DFT results

formula; symmetry; system; method; remark; result; experiment
ScAlO3 perovskite; Pnma; S substituting for O (site 2 of 2), 1 in 24; DD-RSH-CAM; -; "calculated largest spacing between adjacent energy levels near the Fermi level 7.304 eV; calculated energy gap between occupied and unoccupied states 7.304 eV"; -
vacancy-ordered double perovskite Rb₂PtCl₆; No. 225; Rb-site K, on 1 of 8 sublattice sites; evGW0@r²SCAN; -; "calculated largest spacing between adjacent energy levels near the Fermi level 4.802 eV; calculated energy gap between occupied and unoccupied states 4.802 eV"; -
Cs₂InF₅; No. 123; neutral In-site vacancy, 32-atom supercell; DFT (PBEsol); -; "calculated largest spacing between adjacent energy levels near the Fermi level 5.380 eV; calculated energy gap between occupied and unoccupied states 0.000 eV"; -
Bi₂Sb₄SeTe₈; No. 156; neutral Sb antisite on the Te site (site 3 of 8), 45-atom supercell; HSE06+D3(BJ); -; "calculated largest spacing between adjacent energy levels near the Fermi level 0.390 eV; calculated energy gap between occupied and unoccupied states 0.000 eV"; -
Sc₃In₂AlN₆; No. 164; neutral Al antisite on the In site, 36-atom supercell; DD-RSH-CAM; -; "calculated largest spacing between adjacent energy levels near the Fermi level 2.936 eV; calculated energy gap between occupied and unoccupied states 2.936 eV"; -
Cd₄SnGeO₈; No. 12; neutral O-site vacancy (next to 1 Ge), 28-atom supercell; HSE06 hybrid DFT; -; "calculated largest spacing between adjacent energy levels near the Fermi level 0.645 eV; calculated energy gap between occupied and unoccupied states 0.645 eV"; -
Zn₃Si₃WO₁₂; No. 146; -; r²SCAN+rVV10; -; "calculated largest spacing between adjacent energy levels near the Fermi level 4.206 eV; calculated energy gap between occupied and unoccupied states 4.206 eV"; -
NaLi₂LaBi₂; No. 12; -; HSE06 hybrid DFT; -; "calculated largest spacing between adjacent energy levels near the Fermi level 0.467 eV; calculated energy gap between occupied and unoccupied states 0.467 eV"; -
MgCd₄S₂Se₃; No. 8; Cd-site Li (site 2 of 4), on 1 of 12 sublattice sites; DFT (PBEsol); -; "calculated largest spacing between adjacent energy levels near the Fermi level 1.033 eV; calculated energy gap between occupied and unoccupied states 0.000 eV"; -
chalcopyrite ZnGeP2; I-42d; Rh substituting for Zn, 25% Rh; HSE06 hybrid DFT; doubtful: the cell isn't fully relaxed; "calculated largest spacing between adjacent energy levels near the Fermi level 0.510 eV; calculated energy gap between occupied and unoccupied states 0.000 eV"; undoped ZnGeP2 (I-42d): band gap 2.2 eV
Ca₂NI; No. 194; Ca-site Sr, on 1 of 16 sublattice sites; DD-r²SCANH; -; "calculated largest spacing between adjacent energy levels near the Fermi level 4.013 eV; calculated energy gap between occupied and unoccupied states 4.013 eV"; -
MgSn₄Te₅; No. 12; neutral Te-site vacancy (site 2 of 3), 30-atom supercell; B3PW91; -; "calculated largest spacing between adjacent energy levels near the Fermi level 0.780 eV; calculated energy gap between occupied and unoccupied states 0.780 eV"; -
antiperovskite Rb3AuO; Pm-3m; Ag substituting for Au, 1 in 7; HISS+SOC; -; "calculated largest spacing between adjacent energy levels near the Fermi level 1.393 eV; calculated energy gap between occupied and unoccupied states 1.393 eV"; -
dreyerite (BiVO₄); -; Bi-site Er, on 1 of 6 sublattice sites; HSE06 hybrid DFT; doubtful; calculated largest spacing between adjacent energy levels near the Fermi level 3.302 eV; -
TaNbO₅; No. 10; O-site S (site 4 of 6), on 1 of 20 sublattice sites; GW (G0W0@r²SCAN); -; "calculated largest spacing between adjacent energy levels near the Fermi level 2.899 eV; calculated energy gap between occupied and unoccupied states 2.899 eV"; -
LiYW₂O₈; No. 13; O-site S (site 3 of 4), doped with 6.25% sulfur; DFT (PBEsol); -; "calculated largest spacing between adjacent energy levels near the Fermi level 2.216 eV; calculated energy gap between occupied and unoccupied states 2.216 eV"; -